First-principles data

Compound, Space group, Case, Functional, Remark, Result
SrScO5As, "C2/c, #15", electron carriers, r²SCAN + spin-orbit coupling, -, highest power factor over relaxation time (300 K) 2.9 ×10¹⁰ W/(m K² s); highest power factor over relaxation time (600 K) 7.9 ×10¹⁰ W/(m K² s); highest power factor over relaxation time (900 K) 14 ×10¹⁰ W/(m K² s)
ScY2N3, "Immm, #71", -, r2SCAN, has imaginary modes, most imaginary phonon frequency -34 cm-1; highest phonon frequency 622 cm-1; highest longitudinal phonon frequency at gamma 600 cm-1
InBi4Se7, "P-3m1, #164", -, PBEsol + spin-orbit coupling, -, plasma energy 1.9 eV; root mean square Fermi speed 0.23 ×10⁶ m/s; states of both spins at Fermi level 0.73 per eV per atom; electron phonon coupling lambda 3.18; transport electron phonon coupling 3.06; phonon energy below which half of the transport coupling lies 6.9 meV
MnSr3N3, "P63/m, #176", -, r2SCAN, -, vibrational free energy (50 K) 46 meV/atom; vibrational free energy (100 K) 44 meV/atom; vibrational free energy (200 K) 29 meV/atom; vibrational free energy (298 K) 5 meV/atom; vibrational free energy (600 K) -109 meV/atom; vibrational free energy (1000 K) -317 meV/atom
ZnBa2Ge2OS6, "P-421m, #113", -, r2SCAN, -, specific heat at 300 K 0.389 J/(g K)
Ba3Se2S, "C2/c, #15", at a temperature of 300 K, r²SCAN+rVV10, -, lattice thermal conductivity 4.8 W/(m K); isotopically pure lattice thermal conductivity 4.9 W/(m K); lattice thermal conductivity in 100 nm grains 3.0 W/(m K); lattice thermal diffusivity 4.2 mm²/s; isochoric heat capacity 1.16 MJ/(m³ K); heat capacity weighted anharmonic linewidth percent of frequency 1.6
ordered Zr0.5Ti0.5S3, "Pm, #6", -, r²SCAN+rVV10 and r²SCAN, -, strongest Raman line 66 cm-1; strongest Raman line percent of area 22; strongest Raman line efficiency 4400 ×10⁻⁹ per cm per sr; total Raman efficiency 20000 ×10⁻⁹ per cm per sr; mean electronic permittivity 8.22
LiMn4O8, P212121, -, r²SCAN+U, -, "rms displacement at 298 K (O, a) 0.071 Å; rms displacement at 298 K (O, b) 0.070 Å; rms displacement at 298 K (O, c) 0.072 Å"
TiNbP3O12, "R3c, #161", electron carriers, r²SCAN + spin-orbit coupling, "The electrons are so heavy that they may hop rather than move in bands, which the calculation assumes", Seebeck coefficient at 900 K (doping 1e+18 per cm³) -845 μV/K; Seebeck coefficient at 900 K (doping 1e+19 per cm³) -647 μV/K; Seebeck coefficient at 900 K (doping 1e+20 per cm³) -449 μV/K; Seebeck coefficient at 900 K (doping 1e+21 per cm³) -251 μV/K
ordered GeTe0.8Se0.2, "C2/m, #12", -, r²SCAN+rVV10, -, formation energy -0.04 eV per atom
MnCaP2O7, "P-1, #2", at a temperature of 300 K, r²SCAN+U, -, median free path (heat carriers) 7.7 nm; median speed (heat carriers) 2.9 km/s; median lifetime (heat carriers) 2.5 ps
Sr3Fe2PdO9, P-3m1, -, r²SCAN+U, "has imaginary modes; may be too low, without LO-TO splitting", highest phonon frequency 644 cm-1